First-principles data

At the MACE-MPA-0 (machine-learned potential) level, N2OTi2 (C2/m) shows a volume per atom of 11.1 Å^3/atom.
According to PET-OMat-S (machine-learned potential), GeLa2PTe2Y2 (P2/m) has a volume per atom of 29.4 Å^3/atom.
At the hybrid DFT (HSE06) level, Ti2MoTe6 (C2/m) (remark: doubtful: it includes the strain energy of another functional's geometry) shows a formation energy from the elements of -0.56 eV/atom.
At the DFT (PBEsol) level, ZrZnInAl (Pmmm) shows a density of electronic states g(E) within roughly 0.2 eV on either side of the Fermi level of 0.260 states/eV per atom, a mean carrier speed at the Fermi energy of 8.019 10⁵ m/s, a G_VRH of 68.34 GPa, a Hill Young's modulus EH of 168.3 GPa, a Drude plasma energy ħω_p averaged over directions of 5.333 eV and a directionally averaged resistivity–mean free path product of 15.95 10⁻¹⁶ Ω m².
According to DFT (r2SCAN), SiTaZr (Fmmm) has an intrinsic resistivity at 300 K of 27.1 μΩ cm.
At the optB88-vdW level, NiSbTe (P3m1) shows a lowest ω_opt(Γ) (< 0 if imaginary) of 93.46 cm-1.
At the rev-vdW-DF2 level, Se2Te (R-3m) (+0.5% strain applied along the [1-100] axis) shows a strain energy Es of 0.118 meV/atom and an axial stress under uniaxial loading (tensile positive) of 0.303 GPa.
At the PET-OMat-S (machine-learned potential) level, WMoSiGe3 (Amm2) shows a B0 of 169 GPa.
According to mTASK, Al2AsGaP2 (I-4m2) (remark: doubtful) has an average electron effective mass of 0.35 m₀.
At the BLYP level, CdMgSc2 (Fm-3m) shows a volume per atom of 23.2 Å^3/atom.
At the SevenNet-0 (machine-learned potential) level, AlCu6Ge (P-6m2) shows a G_VRH of 24.29 GPa, a Hill Young's modulus EH of 68.15 GPa, a c11 of 144.1 GPa, a c12 of 96.79 GPa, a c13 of 99.40 GPa and a c33 of 177.2 GPa.
At the DFT-LDA level, Al4BNSb4 (R3m) shows a volume per atom of 22.1 Å^3/atom.
At the BEEF-vdW level, AlCTi2 MAX phase shows a density of electronic states g(E) within roughly 0.2 eV on either side of the Fermi level of 0.357 states/eV per atom.
At the PET-OMat-S (machine-learned potential) level, MgSe3Te2Zn4 (R3m) (-2% equibiaxial strain in (0001)) shows a volume per atom of 26.1 Å^3/atom.
At the DFT (PBEsol) level, AuCuK2S2 (C2/m) shows a B0 of 19 GPa.
According to hybrid DFT (HSE06), CuP2Zr6 (P-62m) (remark: doubtful: it includes the strain energy of another functional's geometry) has a formation energy from the elements of -0.79 eV/atom.